SnBrCl in Pnma by rev-vdW-DF2 -> ΔHf -1.0 eV atom⁻¹
huntite CaMg3(CO3)4 by PBE0 -> PBE0 band gap 7.82 eV
AlSi3As in Cc by r2SCAN+rVV10 with independent particles and r2SCAN+rVV10's gap -> IPA optical dielectric constant 12.72, polarization anisotropy of the absorption onset 0.27 eV
CaAc2Te7 in Cmmm by r2SCAN+rVV10 -> smallest principal value of the plasma frequency tensor 0.31 eV, largest principal plasma frequency 6.35 eV, root-mean-square band velocity at EF 15.05 10⁵ m/s, resistivity–mean free path product 27.6 10⁻¹⁶ Ω m², resistivity times electron mean free path along the axis where the product is smallest 18.4 10⁻¹⁶ Ω m², transport spin polarization (negative if minority spins dominate) 0.0 %
chalcopyrite lithium indium telluride by r²SCAN -> ΔHf -0.8 eV atom⁻¹
La4RuPb2 in I-42d by r²SCAN -> D_calc 7.96 g/cm³, energy relative to competing phases 123 meV per atom, cohesive energy (E_coh) 4.51 eV atom⁻¹, density of states at the Fermi energy 0.90 per eV per atom
BeIBr in Pmm2 by r2SCAN+rVV10 -> net magnetization 0.0 Bohr magnetons per atom
Li2PdSb in F-43m by PBEsol -> ξ_clean 2988 nm, λ⟨ω²⟩ 162 meV², intrinsic London penetration depth 39 nm, ωln 12.4 meV
S3Cl2 (trisulfur dichloride) in C2/c by r2SCAN+rVV10 -> ΔHf -0.2 eV atom⁻¹
CaNbO3(OH) in P21 by r²SCAN -> D_calc 4.08 g/cm³, energy relative to competing phases 27 meV per atom, cohesive energy (E_coh) 5.89 eV atom⁻¹
Y2Ga3 in Cmcm by r²SCAN -> maximum atomic magnetic moment μ_max 0.10 μ_B, magnetisation μ0M 0.03 T, modulus of the electron spin polarization P(EF) 11 %, lowest energy among non-FM spin configurations, referenced to FM 9 meV per magnetic atom
Na2MgGeS4 in Pc by r2SCAN+rVV10 -> rigidity modulus 17.9 GPa, Young's modulus 44 GPa
Tl4MoO5 in I4 by r²SCAN -> D_calc 8.87 g/cm³, energy relative to competing phases 36 meV per atom, cohesive energy (E_coh) 4.15 eV atom⁻¹
PbTiO3 (lead titanium oxide) in Imma, nonmagnetic calculation by r²SCAN -> D_calc 8.25 g/cm³, cohesive energy (E_coh) 5.72 eV atom⁻¹; vs observed: PbTiO3 (P4mm): density 7.9 g/cm³ (single crystal)
MgCO3 in R32 by r²SCAN -> theoretical band gap 5.7 eV
Rb2PdO2 in Immm by PBEsol -> volume per atom 17 Å³ per atom
Nowotny–Juza LiMgAs by the Wannier-Mott model (on r2SCAN's masses and permittivity) -> exciton Bohr radius (Wannier-Mott model) 33.0 Å, Wannier-Mott exciton binding energy 0.032 eV
Cs2TiO3 (cesium metatitanate) in Cmce by r²SCAN -> ΔHf -2.6 eV atom⁻¹
CaLaH5 in R-3m by r²SCAN -> net magnetization 0.0 Bohr magnetons per atom
Th2Al in I4/mcm by r2SCAN+rVV10 -> net magnetization 0.0 Bohr magnetons per atom
Lu3AlO6 in R-3 by r²SCAN -> ΔHf -3.7 eV atom⁻¹
PdAu2 in Immm by r²SCAN -> ΔHf -0.1 eV atom⁻¹
LiMg2Tl5 in P4/mmm by r²SCAN -> volume per atom 25 Å³ per atom
BaC4O4 (barium squarate) in I4/mcm by HSE06 -> theoretical band gap 4.2 eV